Relaxed structures from a DFT study of the reaction Si2Cl6* → 2 SiCl3* on Si-terminated TaSi2(10-12) precovered with 6.5 Br per nm²

They can include metastable forms and reference structures, such as a clean host or a free molecule. Learned potentials proposed many of the starting structures, and made any amorphous part.

A slab (Br10Si60Ta27), relaxed in rev-vdW-DF2 with the first 45 atoms held:
97
Lattice="14.3049 0 0 -4.6427 10.6756 0 0 0 27.5" pbc="T T F"
Si 10.787 1.638 6
Si 6.519 2.264 6.038
Si -0.298 5.197 6
Si 9.74 5.822 6.038
Si 2.923 8.755 6
Si -1.344 9.381 6.038
Si 13.721 0.529 6.488
Si 2.636 4.087 6.488
Si 5.857 7.646 6.488
Ta 8.317 0.564 6.88
Si 4.068 1.101 6.86
Ta 11.538 4.123 6.88
Si 7.289 4.66 6.86
Ta 0.454 7.681 6.88
Si 10.509 8.218 6.86
Ta 0.257 3.004 7.31
Ta 3.478 6.563 7.31
Ta 6.698 10.121 7.31
Ta 1.67 0.107 7.74
Ta 4.891 3.665 7.74
Ta 8.112 7.224 7.74
Si 9.069 3.049 7.759
Si -2.015 6.607 7.759
Si 1.205 10.166 7.759
Si 12.182 1.921 8.132
Si 1.098 5.48 8.132
Si 4.319 9.038 8.132
Si 6.761 2.045 8.581
Si 2.493 2.671 8.62
Si 9.981 5.604 8.581
Si 5.714 6.229 8.62
Si -1.103 9.162 8.581
Si 8.935 9.788 8.62
Si 9.695 0.936 9.069
Si -1.389 4.494 9.069
Si 1.831 8.053 9.069
Si 0.042 1.508 9.442
Si 3.263 5.067 9.442
Si 6.483 8.625 9.442
Ta 4.291 0.971 9.461
Ta 7.512 4.53 9.461
Ta 10.733 8.088 9.461
Ta 10.536 3.411 9.891
Ta -0.548 6.97 9.891
Ta 2.672 10.528 9.891
Ta 11.953 0.533 10.333
Si 5.068 3.477 10.32
Ta 0.871 4.081 10.292
Si 8.259 7.017 10.335
Ta 4.09 7.643 10.31
Si -2.83 10.552 10.309
Si 8.137 2.327 10.661
Si 11.399 5.861 10.705
Si 0.3 9.434 10.663
Si 12.796 3.14 11.132
Si 1.707 6.623 11.128
Si 2.642 2.409 11.176
Si 5.96 6.042 11.231
Si 4.916 10.194 11.244
Si 9.086 9.58 11.274
Si 5.664 1.292 11.714
Si -2.183 8.458 11.737
Si 8.896 4.914 11.795
Ta 0.295 1.454 11.957
Ta 6.698 8.489 11.979
Si 10.212 1.908 12.054
Ta 3.513 4.995 12.093
Si -0.64 5.458 12.135
Si 2.446 9.011 12.059
Ta 3.341 0.196 12.355
Ta 6.494 3.808 12.438
Ta 9.791 7.35 12.385
Ta 7.861 0.858 12.781
Ta 0.085 7.985 12.801
Si 1.196 3.967 12.904
Ta 11.207 4.328 12.855
Si 12.287 1.344 12.983
Si 4.144 2.645 13.008
Si 4.266 7.616 12.959
Si -3.639 9.944 13.096
Si 7.469 6.37 13.308
Si -2.22 6.657 13.483
Si 8.745 3.139 13.582
Si 1.08 10.302 13.614
Si 2.009 6.526 13.748
Si -0.855 3.267 13.93
Si 4.303 9.699 14.175
Br 6.919 9.962 14.316
Br 4.964 4.78 14.453
Br 3.343 1.498 14.911
Br 9.931 8.676 14.912
Br 10.145 3.872 15.334
Br -1.037 7.569 15.304
Br 7.53 6.389 15.637
Br 2.158 5.954 15.972
Br -0.484 2.784 16.124
Br 4.139 9.187 16.379
